Computed values

Formula  Symmetry  Theory  Density of states within about 0.4 eV of the Fermi level [states/eV per atom]
LaRh₂P₂  I4/mmm  r2SCAN+SOC  0.383